First-principles data

Y/W-codoped ZrO2 in the antipolar Pbca phase, 12.5 cation% Y and 6.25 cation% W, fully relaxed, single Zr26Y4W2O64 SQS by r2SCAN+rVV10 => volume per cation site 34.10 Å³
hydroxylated wurtzite ZnO(10-10), with 3.0 terminal OH, 3.0 bridging OH and 3.0 H2O per nm², Zn atom (in C2H5Zn; bonded to C, and to 2 O of the surface) of the adsorbed product of the step O-H* + ZnEt2 → O-ZnEt* + C2H6, coverage 0.75 per nm² by HSE06 ΔSCF on r2SCAN+rVV10 geometries (remark: its lab check passed, but had no case like this; its calibration, in a metal, may not carry over; the product may have lower forms) => core-level Zn 2p3/2 binding energy (from the vacuum level of the adsorbate-free surface, calibrated to one measured line) 1026.82 eV
As substituting for Si at the Σ3 (112)[1-10] symmetric tilt grain boundary in diamond-cubic Si, most stable site, charge 0, one solute atom per 1.45 nm² by r²SCAN (remark: a carrier is delocalized, so it depends on the cell's size) => shortest As-Si distance from the solute 2.36 Å, Bader charge of the As solute -1.29 e, Hirshfeld magnetic moment of the As solute 0.01 μB, Voronoi volume of the As solute 20.0 Å³
amorphous In-Ga-Zn oxide (In:Ga:Zn = 1:1:2), Zn atom (bonded to 4 O; 3.73 Å from the defect) at interstitial H (charge -1; as a hydroxyl; nearest metals Ga at 2.3 Å, Ga at 2.4 Å, In at 2.8 Å, In at 2.8 Å and Zn at 2.9 Å) by r²SCAN (remark: such values missed their lab check; a learned potential made the glass; it may ionize in a larger cell; metals trap two of the electrons, and in HSE06 such forms are almost never as stable as charge +1; includes a lasting rearrangement of the glass) => quadrupole coupling C_Q of ⁶⁷Zn -21.5 MHz, field-gradient asymmetry η 0.55
ordered Hf0.5Zr0.5O2 (space group #4), Pt incorporated on the Hf sublattice (Pt_Hf), chemically ordered alloy, elemental reservoirs (Δμ_i = 0 for all species) by HSE (remark: a hybrid suits this metal reservoir poorly; not checked against measurements) => formation energy with Fermi level in mid gap 10.51 eV, most stable charge with Fermi level in mid gap 0.00 e, formation energy with Fermi level at valence band top (charge +2) 9.18 eV, formation energy with Fermi level at valence band top (charge +1) 9.45 eV, formation energy with Fermi level at valence band top (charge 0) 10.51 eV, formation energy with Fermi level at valence band top (charge -1) 13.40 eV
Al3Li (space group #221), aluminum–lithium divacancy by GGA-PBEsol (remark: the same calculation in r2SCAN missed its lab check on diffusion in compounds; its lowest form is 2 × Li vacancy plus Li on Al's site) => saddle-point energy relative to the unreconstructed defect 0.45 eV
hexagonal BN, Si-O pair (Si_B–O_N), S = 1/2 center of roughly Cs symmetry in charge state +1, lattice constants from experiment by DD-PBE0 on HSE06 geometries => net spin on all the B atoms 0.08 electrons, net spin on all the N atoms 0.27 electrons, net spin on all the O atoms 0.07 electrons, net spin on all the Si atoms 0.58 electrons
4H-SiC(0001) with one OH on every top-layer Si atom, ordered monolayer of the silanetriol C10H7F17O3Si (O-H* + R-Si(OH)3 → O-Si(OH)2R* + H2O, R = 1H,1H,2H,2H-perfluorodecyl) by optB88-vdW on rev-vdW-DF2 geometries (remark: this kind of calculation missed its lab check; on the hexagonally stacked one of this polytype's two terraces; the silanes aren't cross-linked; at one density or more, the reference surface relaxed to a lower form) => packing density with the lowest energy per molecule (out of 2.44, 3.05 and 3.49) 2.44 molecules/nm²
α-cristobalite SiO2(101) slab bearing 4.9 single silanols (≡Si-OH) per square nanometer of surface, band of the O-H stretch of weakly hydrogen-bonded OH bonded to Si (the lower in wavenumber of 2 such; one mode per cell) at the reacting site after the step O-H* + HfCp2Me2 → O-Hf(C5H5)2Me* + CH4, cell covering 1.6 square nanometres by GGA-PBEsol (remark: the product may have lower forms) => mean length of the stretching bonds 0.987 Å
a shorted capacitor of polar (Pca21) HfO2 (001) between Ti-ended TiN(111) electrodes, 8 cation planes thick, rock-salt TiN strained to fit the film, abrupt single-domain model, polarization counted from cubic fluorite by RPBE on r2SCAN+rVV10 geometries (remark: the same calculation in r2SCAN+rVV10 missed its lab check; includes any change in the interface's bonding) => change in the electron barrier on polarization switching (pointing away from the electrode minus toward it) -0.13 eV
HCOO adsorbed on Ir(100), 1.19 nm² of surface per periodic cell by optB88-vdW//rev-vdW-DF2 (remark: at best metastable in rev-vdW-DF2; a forced packing, past saturation) => mean formation energy per adsorbate (11.8 per nm², against H2O(g), CH4(g) and H2(g)) 2.24 eV
SiOₓ (amorphous, x = 1.5, cell formula Si44O66), reaction Si-O + H2 → Si-H + H-O of one molecule with one Si-O bond, at one 1.66 Å bond picked for a low transition state, with the attacked Si bonded to 2 O and 2 Si, and the leaving O to 2 Si at an angle of 147° to the bond, with the molecule beside it, before it reacts by r2SCAN+rVV10 (remark: the glass is a bond-switching model) => distance from the attacked Si to the leaving O 1.66 Å, distance from the attacked Si to the molecule's attacking H 3.88 Å, distance from the molecule's attacking H to the transferred H 0.75 Å, distance from the leaving O to the transferred H 2.64 Å
amorphous indium-gallium oxide (1:5 In:Ga), O atom (bonded to 3 Ga; 2.77 Å from the defect) at an O vacancy (charge 0; the missing O was bonded to 3 Ga; nearest metals Ga at 1.4 Å, Ga at 1.7 Å, Ga at 2.1 Å, Ga at 3.1 Å and Ga at 3.6 Å) by HSE06 on r2SCAN geometries (remark: such values missed their lab check; a learned potential made the glass; the sign means little, as η is near 1) => quadrupole coupling C_Q of ¹⁷O -2.82 MHz
TiSi2 (space group #70), freestanding 1.24 nm (111) film, a the shortest and c the longest lattice parameter, 20-atomic-layer film, Si-terminated top and bottom by a cut 0.28 Å above the next Si layer, H coverage of 4.4 atoms/nm² as an ordered layer on the top face, temperature 300 K, transport direction [10-1] by RPBE on rescaled r2SCAN geometries (remark: not checked against measurements) => ballistic conductance per width 5.49 G₀/nm, ballistic conductance per cross-sectional area 0.339 ×10¹⁵ S/m², ratio to the bulk's ballistic conductance per area 0.590, ratio to the bulk's conductivity (at the same constant relaxation time) 0.308
formation of cyclo[CCCH2CHCHCHCHCH]* and H* from cyclo[CCHCH2CHCHCHCHCH]* on the Rh(100) facet by RPBE//rev-vdW-DF2 => activation barrier from the adsorbed reactant 0.57 eV
amorphous gallium-zinc oxide (1:5 Ga:Zn), O atom (bonded to 1 Ga and 3 Zn; 3.52 Å from the defect) at an O vacancy (charge +2; the missing O was bonded to 4 Zn; nearest metals Zn at 1.6 Å, Zn at 1.9 Å, Zn at 2.2 Å, Zn at 2.5 Å and Zn at 3.1 Å) by LAK on r2SCAN geometries (remark: such values missed their lab check; a learned potential made the glass; includes a lasting rearrangement of the glass) => quadrupole coupling C_Q of ¹⁷O -2.27 MHz
the reaction Ru(CH2CHCHCH2)(PhEt)* + O* → Ru(CH2CHCHCH)(PhEt)* + OH* on Ru(0001) precovered with 5.0 O per nm², 1.59 nm² cell, PhEt: ethylbenzene by rev-vdW-DF2 (remark: this method missed its lab check on clean surfaces' barriers; the clean surface's cell may differ in width) => energy of the transition state less that on the clean surface, both relative to the gas 1.22 eV
Ga replacing Al near the interface between an Al2O3 overlayer and GaN(0001), 0.9 Å into the amorphous Al2O3 from interface 2, the N face, (000-1), of GaN against Al2O3, at a site bonded to 1 N + 3 O, Fermi level at the VBM of GaN, against α-Ga and fcc Al by HISS (remark: one site in one model; a hybrid's energy for a metal is a doubtful reference; not checked against measurements) => formation energy (charge 0) 2.67 eV
ordered Mg0.125Zn0.875Se (space group #216), Re incorporated on the Zn sublattice (Re_Zn), atomically ordered alloy, substitution at the 4b Wyckoff site, 4 neighbouring Se atoms, average site–Se distance 2.47 Å by r2SCAN with HSE06 band edges => zero phonon line (electron capture at charge +2) 1.86 eV, relaxation energy (electron capture at charge +2) 0.20 eV, mean phonon energy (electron capture at charge +2) 23 meV, lower bound on the Huang Rhys factor (electron capture at charge +2) 8.6, classical barrier to nonradiative capture (electron capture at charge +2) 3.44 eV, emission width at 300 K (electron capture at charge +2) 0.25 eV
amorphous oxide with a metal composition of In:Ga:Zn = 1:2:1, Ga atom (neighbours O at 1.81, 1.83 and 1.86 Å; H at 1.61 Å; nearest metal Ga at 2.82 Å; 1.61 Å from the defect) at an O vacancy holding two H (charge 0; as two H on metals; the missing O was bonded to 2 Ga and 1 Zn; nearest metals Zn at 1.7 Å, Ga at 1.9 Å, Ga at 2.1 Å, Ga at 3.1 Å and Zn at 3.3 Å) by r2SCAN ΔSCF (remark: not checked against measurements; a learned potential made the glass) => core-level Ga 2p binding-energy shift (relative to its element's mean in the defect-free film) -0.10 eV
GaN, vacancy-Li pair (V_N–Li_Ga), charge 0, spin 1/2, about Cs symmetry, nucleus: Ga with 4 N at 1.93 to 1.98 Å, 3.09 Å from the atom with the most spin, mean of 2 alike by r2SCAN on HSE06 geometries (remark: this charge is never the stable one; rough, as it's sensitive to the k-mesh; the isotropic part lacks core polarization; in a test radical the isotropic part was over 25% off the all-electron value) => isotropic ⁶⁹Ga hyperfine coupling a 31.2 MHz, axial ⁶⁹Ga hyperfine coupling b (A∥ = a + 2b) 2.34 MHz
(Ca, O)-codoped rock-salt AlN with 2.08% of the cations replaced by Ca and 2.08% of the anions by O, fully relaxed, single Al47CaN47O SQS by r2SCAN+rVV10 (remark: not checked against measurements) => lattice constant a 4.054 Å
acetic acid adsorbed on GaAs(110), with one OH on each top Ga and one H on each top As, coverage 0.74 per nm², intact by r2SCAN+rVV10 (remark: the surface is metastable, as it has a lower form) => net Bader charge on the adsorbate -0.05 e, vacuum level shift on adsorption -0.10 eV
substitutional W (for Ni) at the NiAl(110)‖Ta(110) coincidence interface with bcc Ta, solute coverage 1 atom per 0.70 nm², 2:3 coincidence cell, 0° rotation, Ta strained 0.1% and 0.1% by r²SCAN (remark: not checked against measurements; an idealized interface, with no sites tried inside the Ta; the conductor would break within itself first) => free-surface segregation energy from a substitutional site in bulk NiAl (negative if bound) (solute on the Ta fracture surface) 0.40 eV